With TM, we obtain for ScZrTi2Bi2 in I4mm an E_form of -0.4 eV per atom.

With PBEsol, we obtain for Ta8Co3C in P422 an E_form of -0.2 eV per atom.

Calculations on Li2LaLuTe4 in P2/m with r2SCAN yield an E_form of -1.5 eV per atom.

With LDA, we obtain for Zn4S3Te in Cm (remark: doubtful: it includes the strain energy of another functional's geometry) an E_form of -0.7 eV per atom.

With LDA, we obtain for ZnBeSe2 in I-42d an E_form of -0.7 eV per atom.

With WC, we obtain for La3YO4F4 in I4mm (remark: doubtful: it includes the strain energy of another functional's geometry) an E_form of -3.9 eV per atom.

With PET-OMat-S (machine-learned potential), we obtain for In4N3Sb in R3m an E_form of 0.1 eV per atom.

Calculations on Hf2TaV3N6 in R32 with WC (remark: doubtful: it includes the strain energy of another functional's geometry) yield an E_form of -1.6 eV per atom.

Calculations on CoWF6 in R-3 with optB88-vdW (remark: doubtful: it includes the strain energy of another functional's geometry) yield an E_form of -2.3 eV per atom.

Calculations on Al2B in R-3m with HSE06 (remark: doubtful: it includes the strain energy of another functional's geometry) yield an E_form of 0.0 eV per atom.

Calculations on HfPt2S6 in C2/m with PBEsol (remark: doubtful: it includes the strain energy of another functional's geometry) yield an E_form of -0.8 eV per atom.

Calculations on In2Al5P4As3 in R3m with HSE06 yield an E_form of -0.6 eV per atom.

With HSE06, we obtain for ZrAgZn2 in Fm-3m (remark: doubtful: it includes the strain energy of another functional's geometry) an E_form of -0.2 eV per atom.

With OFR2, we obtain for Ti3RuAl3Sn2 in P-62m (remark: doubtful: it includes the strain energy of another functional's geometry) an E_form of -0.3 eV per atom.

With PET-MAD-S 1.6 (machine-learned potential), we obtain for BaSn2S3 in P-3m1 an E_form of -1.1 eV per atom.

With r²SCAN+D3(BJ), we obtain for TaNbF8 in Cmmm an E_form of -3.2 eV per atom.